DFT results

| crystal | system | theory | remark | initial-state Bader charge of C (no core hole) [e] | QTAIM charge of C in the presence of the core hole, including the hole's charge [e] | adsorbate's uptake of Bader electrons in response to core ionisation (overstates the charge transfer) | CLS_max − CLS_min for C 1s over like atoms (initial state) [eV] |
|---|---|---|---|---|---|---|---|
| α-cristobalite SiO2(101) with 4.9 single silanols per nm² | C atom (in C8H23HfN4; bonded to 3 H and N; C-N 1.45 Å; one of 2 alike) of the adsorbed product of the step O-Hf(NEtMe)3* + Me2NNH2 → O-Hf(NEtMe)2(NHNMe2)* + HNEtMe (earlier: Hf(NEtMe)4 binds at O-H and loses NEtMe as HNEtMe), coverage 0.61 per nm² | r2SCAN on r2SCAN+rVV10 geometries | the product may have lower forms | 0.46 | -0.74 | 0.09 | 0.11 |
| bare Ru(0001) | C atom (bonded to 3 H and N; C-N 1.45 Å; one of 4 alike) of intact adsorbed Sn(NMe2)4, coverage 0.99 per nm² | r2SCAN on r2SCAN+rVV10 geometries | partly dissociated, with a bond stretched by over 18%; at best metastable, as a reacted form is lower | 0.32 | -0.78 | 0.60 | 0.21 |